MS1 predicts that tetragonal RuPdGa2 (No. 123) has a formation energy of -0.56 eV/atom.
BEEF-vdW gives tetragonal SrCaSb (No. 139) a formation energy of -0.93 eV/atom.
PET-OMat-S (machine-learned potential) predicts that Ti2Ni3Al (P4/mmm) has a formation energy of -0.46 eV/atom.
PBEsol predicts that monoclinic HgPbS2 (No. 8) has a formation energy of -0.25 eV/atom.
r²SCAN predicts that monoclinic lutetium pyrogermanate (No. 12) has a formation energy of -2.81 eV/atom.
MACE-MPA-0 (machine-learned potential) predicts that trigonal TlCdInBr6 (No. 149) has a formation energy of -1.03 eV/atom.
PBEsol gives trigonal MgCd2SeTe2 (No. 156) a formation energy of -0.61 eV/atom.
HSE06 gives ilmenite-type MnNiO3 a formation energy of -1.63 eV/atom.